{"formula": "LaFeO4", "sg": "I4_1/amd", "case": "double counting: following, kelvin: 600", "xc": "PBEsol+DMFT at 600 K", "magnetic ions' share of the states at the poorer edge of that gap [%]": 44}
{"formula": "EuNiO3", "sg": "Pnma", "xc": "DFT-r2SCAN", "magnetic moment [μB/atom]": 1.40}